Calculated properties

RPBE//rev-vdW-DF2 gives the balanced reaction Ru(CO)5(g) + 5 O3(g) ⟶ Ru(s) + 5 O2(g) + 5 CO2(g) (remark: this method missed its lab check, putting depositions too far uphill) an electronic reaction energy of -19.53 eV, a reaction free energy with each gas at 1 bar (200 °C) of -21.64 eV, a reaction free energy with each gas at 1 bar (300 °C) of -22.11 eV and a reaction free energy with each gas at 1 bar (400 °C) of -22.56 eV.
rev-vdW-DF2 predicts that the reaction MoOCl3(g) + NH3(g) → Mo(s) + 1/2 N2(g) + 1/2 O2(g) + 3 HCl(g) (remark: this method missed its lab check, putting depositions too far uphill) has an electronic reaction energy of 3.69 eV, a reaction free energy with each gas at 1 bar (200 °C) of 2.33 eV, a reaction free energy with each gas at 1 bar (300 °C) of 2.11 eV and a reaction free energy with each gas at 1 bar (400 °C) of 1.89 eV.
optB88-vdW//rev-vdW-DF2 gives the reaction Rh(hfac)(CO)2(g) + 5/2 chd(g) → Rh(s) + 5/2 C6H6(g) + 2 CF3CHO(g) + 2 CO(g) + CH4(g) (chd: 1,3-cyclohexadiene, hfac: hexafluoroacetylacetonate) (remark: this method missed its lab check, putting depositions too far uphill) an electronic reaction energy of 0.47 eV, a reaction free energy with each gas at 1 bar (200 °C) of -2.75 eV, a reaction free energy with each gas at 1 bar (300 °C) of -3.36 eV and a reaction free energy with each gas at 1 bar (400 °C) of -3.96 eV.
r2SCAN+rVV10//rev-vdW-DF2 gives the reaction NbI5(gas) + 13/4 SiH3N(CH3)2(gas) ⟶ NbSi2(solid) + 5/4 SiI4(gas) + 13/4 CH3NCH2(gas) + 13/2 H2(gas) (remark: this method missed its lab check, putting depositions too far uphill) an electronic reaction energy of 3.35 eV, a reaction free energy with each gas at 1 bar (200 °C) of -1.24 eV, a reaction free energy with each gas at 1 bar (300 °C) of -2.03 eV and a reaction free energy with each gas at 1 bar (400 °C) of -2.83 eV.
optB88-vdW//rev-vdW-DF2 predicts that the reaction Ti(CH3)2Cp2(g) + Si2Cl6(g) + 7 H2(g) → TiSi2(s) + 6 C2H4(g) + 6 HCl(g) (remark: this method missed its lab check, putting depositions too far uphill) has an electronic reaction energy of 5.84 eV, a reaction free energy with each gas at 1 bar (200 °C) of 3.36 eV, a reaction free energy with each gas at 1 bar (300 °C) of 2.76 eV and a reaction free energy with each gas at 1 bar (400 °C) of 2.18 eV.
optB88-vdW//rev-vdW-DF2 predicts that the reaction 11/3 TiSi2(s) + Ti(N(CH3)2)4(g) → 22/3 SiC(s) + 2/3 TiC(s) + 4 TiN(s) + 12 H2(g) (remark: this method missed its lab check, putting depositions too far uphill) has an electronic reaction energy of -10.24 eV, a reaction free energy with each gas at 1 bar (200 °C) of -18.06 eV, a reaction free energy with each gas at 1 bar (300 °C) of -19.14 eV and a reaction free energy with each gas at 1 bar (400 °C) of -20.25 eV.
RPBE//rev-vdW-DF2 predicts that the reaction 1/2 [Cu(iPr-amd)]2(g) + 3 AlH3(N(CH3)3)(g) → CuAl2(s) + AlH2(iPr-amd)(g) + 3 N(CH3)3(g) + 7/2 H2(g) (iPr-amd: N,N'-diisopropylacetamidinate) (remark: this method missed its lab check, putting depositions too far uphill) has an electronic reaction energy of -2.24 eV, a reaction free energy with each gas at 1 bar (200 °C) of -4.90 eV, a reaction free energy with each gas at 1 bar (300 °C) of -5.42 eV and a reaction free energy with each gas at 1 bar (400 °C) of -5.93 eV.
r2SCAN+rVV10//rev-vdW-DF2 gives the reaction TiBr4(g) + 3/2 NH3(g) → TiN(s) + 1/4 NHNH(g) + 4 HBr(g) (remark: this method missed its lab check, putting depositions too far uphill) an electronic reaction energy of 2.99 eV, a reaction free energy with each gas at 1 bar (200 °C) of 1.58 eV, a reaction free energy with each gas at 1 bar (300 °C) of 1.38 eV and a reaction free energy with each gas at 1 bar (400 °C) of 1.19 eV.